Computed values

With r2SCAN ΔSCF, we obtain for a Ga atom (with a share of the trapped electrons; neighbours O at 1.86, 1.89 and 1.91 Å; nearest metal Ga at 2.53 Å; 1.38 Å from the defect) at an O vacancy (charge 0; the missing O was bonded to 2 Ga and 1 Zn; nearest metals Ga at 1.4 Å, Ga at 1.5 Å, Zn at 2.8 Å, In at 2.9 Å and In at 3.4 Å) in amorphous InGaZnO4 (remark: not checked against measurements; a learned potential made the glass; includes a lasting rearrangement of the glass) a ΔBE(Ga 2p) relative to the Ga mean in the defect-free film of -0.54 eV.